DFT results

[r²SCAN] monoclinic Ca2Pt2Zn (C2/c, no. 15): Fermi-level density of states g(EF) in the presence of SOC = 0.33 per eV per atom, cohesive energy with SOC = 4.10 eV per atom
[r²SCAN] trigonal InGaWO6 (P-31c, no. 163): distance between the nearest tungsten and oxygen atoms = 1.92 Å, distance between the nearest gallium and oxygen atoms = 1.97 Å, distance between the nearest indium and oxygen atoms = 2.19 Å
[r2SCAN shifted to the HSE06 gap with spin–orbit coupling] orthorhombic SrPb4Se5 (Immm, no. 71): RI at 589 nm (along a) = 4.83, index of refraction for b-polarized light (589 nm) = 4.33, refractive index n in the crystallographic c direction at λ = 589 nm = 4.84
[r2SCAN+rVV10] monoclinic Zr3Sn2S8 (C2/m, no. 12): occupation n_4d per Zr atom = 2.6, occupation n_5s per Sn atom = 1.9, mean energy of the filled tin 5s states measured from the valence band edge = -5.44 eV, occupation n_5p per Sn atom = 1.5, occupation n_3p per S atom = 4.6, mean energy of the filled sulfur 3p states measured from the valence band edge = -2.99 eV
[r²SCAN] Zr3Mn2Si3 (Cmcm): density of states at the Fermi level = 0.35 per eV per atom
[r2SCAN+U] monoclinic FePaAsO5 (C2/c, no. 15): E(VB) − E(VB−1) in the spin channel of the valence-band maximum = 0.01 eV
[r2SCAN+rVV10] orthorhombic NaCuThSe3 (Cmcm, no. 63): electron mass parallel to the a-axis = 0.68 mₑ, electron effective mass me* along the b direction = 1.1 mₑ, electron m* (∥ c) = 2.4 mₑ
[r²SCAN] tetragonal Sr2Ag3Ga5 (P-4m2, no. 115): interband ε2 at 3 eV = 12, interband ε2 at 5 eV = 5.3
[r²SCAN] tetragonal Sr2RhPt3Sb4 (P-4m2, no. 115): CIELAB lightness L* = 73, a* = -2, CIELAB yellow-blue coordinate b* = 9, CIELAB chroma = 9
[r²SCAN] trigonal Pd4Cu2Zn3 (P-3m1, no. 164): density of states at the Fermi level = 0.25 per eV per atom
[r²SCAN] Ti2V3Ru (P63/mmc): interband ε2 at 3 eV = 21, interband ε2 at 5 eV = 8.7
[r²SCAN] orthorhombic TiTaMo4 (Cmmm, no. 65): reflectivity at 450 nm = 60 %, reflectivity at 550 nm = 57 %, reflectivity at 633 nm = 58 %, reflectivity at 650 nm = 59 %